First-principles data

Calculations on YRh2Sn (I4/mmm) (+4.5% shear strain between [110] and [001]) with hybrid DFT (HSE06) yield a min. optical phonon freq. at Γ (imag. as negative) of 116.1 cm⁻¹.
With DFT (PBEsol), we obtain for RhMg<sub>2</sub> (#15) a min. optical phonon freq. at Γ (imag. as negative) of 75.32 cm⁻¹, a dimensionless electron–phonon coupling λ<sub>el</sub>-ph of 0.259 and an electronic mean free path ℓ at 300 K of 10.99 nm.
Calculations on ordered Sn<sub>0.4</sub>Si<sub>0.2</sub>Ge<sub>0.4</sub> (#8) with DFT (r2SCAN) yield a min. optical phonon freq. at Γ (imag. as negative) of 42.73 cm⁻¹.
With DFT (PBEsol), we obtain for Rb2PdCl4 (P4/mmm) a min. optical phonon freq. at Γ (imag. as negative) of 68.40 cm⁻¹, a κ<sub>l</sub>,avg (300 K) of 0.603 W/(m K), a κ<sub>L</sub> perpendicular to c at 300 K of 0.587 W/(m K), a c-axis phonon thermal conductivity κ<sub>ph</sub> at T = 300 K of 0.633 W/(m K) and an average lattice thermal conductivity of the isotopically pure crystal at 300 K of 0.603 W/(m K).